When tetragonal CrIr5 (P4/mmm) is calculated with PET-OMat-S (machine-learned potential), the elastic constant C44 is 223.9 GPa, the Poisson's ratio (Hill average) is 0.240, the longitudinal speed of sound in a polycrystal is 5.372 km/s, the transverse speed of sound in a polycrystal is 3.140 km/s and the elastic Debye temperature is 429.4 K. When a neutral Ag-on-Al antisite (site 1 of 3) in YAg7Al5 (C2) (26-atom cell) is calculated with HSE06, the density of states within about 0.4 eV of the Fermi level is 0.271 states/eV per atom. When a (010) slab of orthorhombic F4NiSr (Cmc21) (21.5 Å thick) is calculated with LDA (remark: not the ground state; doubtful: it includes the strain energy of another functional's geometry), the surface energy is 0.60 J/m². We ran r2SCAN on a (11-20) slab of rhombohedral Al3GaPSb3 (R3m) (4.2 Å thick) and found that its surface energy is 0.48 J/m². We ran r2SCAN on NaCl-type SSc and found that its Poisson's ratio (Hill average) is 0.269, its longitudinal speed of sound in a polycrystal is 7.148 km/s, its transverse speed of sound in a polycrystal is 4.018 km/s and its elastic Debye temperature is 510.1 K. We ran LDA on Ti6ZnGa (Pm-3) and found that its computed band gap is 0.00 eV. When a magnesium dopant on an indium site in tetragonal AuBaGeIn2 (I4mm) (1 out of 10) is calculated with HSE06 (remark: doubtful), the substitution energy is -0.20 eV. We ran MS1 on a magnesium dopant on a titanium site in hexagonal GaInPd2Ti2 (P-6m2) (1 out of 12) (remark: doubtful: it includes the strain energy of another functional's geometry) and found that its substitution energy is 0.42 eV. When a (11-20) slab of trigonal CrO6OsTl (P312) (10.2 Å thick) is calculated with HISS (remark: doubtful: it includes the strain energy of another functional's geometry), the surface energy is -0.17 J/m². When a 2D slab of bulk Janus 2H-MoSSe (number of layers: 1) is calculated with LDA (remark: doubtful), the ionization potential is 6.26 eV. When monoclinic ordered ZnSe0.5Te0.5 (Cm) is calculated with HSE06, the computed smallest direct gap is 1.969 eV. In the lab, ZnSe0.5Te0.5 (alloy, F-43m) shows a band gap of 2.3 eV. When a neutral selenium monovacancy (next to 3 Li, 2 Mn and 1 Sc) in monoclinic Li2MnScSe4 (P2/m) (32-atom supercell) is calculated with r2SCAN, the mean outward shift of the defect site's first shell of neighbours is 0.240 Å and the largest shift of a host atom is 0.345 Å. When a (11-20) slab of hexagonal Co2NiPd (P-6m2) (6.4 Å thick) is calculated with PBEsol, the surface energy is 2.28 J/m². When tetragonal Ge8InNi6TlY4 (I-42m) is calculated with HSE12, the density of states within about 0.4 eV of the Fermi level is 0.269 states/eV per atom and the energy of mixing from Y2Ni3TlGe4 and Y2Ni3InGe4 in the P-4m2 structure is 0.321 meV/atom. When a silver dopant on a copper site in tetragonal AlCuV2 (P4/mmm) (1 out of 8) is calculated with BEEF-vdW, the density of states within about 0.4 eV of the Fermi level is 0.899 states/eV per atom. When a 2D slab of orthorhombic Br2FY (Immm) (layer count 2) is calculated with r2SCAN+D3(BJ), the cleavage energy is 0.18 J/m². We ran r2SCAN on BaBiO3 (R3) and found that its lattice constant a is 6.119 Å and its lattice constant c is 16.81 Å. When neutral antisite zirconium on the iodine sublattice in orthorhombic Br2IZr (Amm2) (relative to the pure elements, supercell of 32 atoms) is calculated with PET-MAD-S 1.6 (machine-learned potential) (remark: doubtful: it includes the strain energy of another functional's geometry), the formation energy is 5.22 eV. We ran r2SCAN on a (11-20) slab of rhombohedral AlGa3P3Sb (R3m) (4.0 Å thick) and found that its surface energy is 0.57 J/m². When RbScGeBr6 (P312) is calculated with PET-MAD-S 1.6+D3(BJ) (machine-learned potential), the elastic constant C44 is 7.03 GPa, the Poisson's ratio (Hill average) is 0.332, the longitudinal speed of sound in a polycrystal is 2.454 km/s, the transverse speed of sound in a polycrystal is 1.232 km/s and the elastic Debye temperature is 124.9 K. When a neutral Mo interstitial in MoSn3S4Te4 (Cm) (24-atom cell, from the pure elements) is calculated with PET-OMAD-S (machine-learned potential), the formation energy is 0.03 eV. We ran PET-OMAD-S (machine-learned potential) on monoclinic Al2GaN2P (Cm) and found that its bulk modulus is 131 GPa. When the (100) surface of SrAu2P (I-4m2) (8.7 Å film) is calculated with HSE06 (remark: doubtful: it includes the strain energy of another functional's geometry), the surface energy is 0.74 J/m². When a neutral Au-on-Cd antisite in RbAuCdS2 (Pcca) (40-atom cell, from the pure elements) is calculated with HSE06, the formation energy is 2.17 eV.